According to r²SCAN, Mn6FeCo (No. 123) has a square root of the c-axis mean-square displacement (MSD) of Mn at 298 K of 0.078 angstrom, a r.m.s. amplitude of thermal vibration of Mn transverse to the c-axis at T = 298 K of 0.070 angstrom, a square root of the c-axis mean-square displacement (MSD) of Fe at 298 K of 0.070 angstrom, a r.m.s. amplitude of thermal vibration of Fe transverse to the c-axis at T = 298 K of 0.066 angstrom, a square root of the c-axis mean-square displacement (MSD) of Co at 298 K of 0.072 angstrom and a r.m.s. amplitude of thermal vibration of Co transverse to the c-axis at T = 298 K of 0.064 angstrom.